Within PBEsol+D3, the (100) face of AlB2N3 (space group I-4m2) (8.1 Å film) is found to have an E_vac − E_CBM of 3.9 eV.

A film with its surfaces parallel to the (110) planes of InAs (indium(III) arsenide) (about 9 Å thick) was studied in PBEsol, where its E_vac − E_CBM equals 4.1 eV.

Within r²SCAN, the (001) surface of MgO (space group Fm-3m) (12.7 Å film) is found to have an E_vac − E_CBM of 1.2 eV. When MgO (Fm-3m) is measured, the electron affinity is 1 eV.

A nanosheet of BAs (boron arsenide) (space group P63/mmc) (1 layer) was studied in r²SCAN, where its E_vac − E_CBM equals 4.1 eV.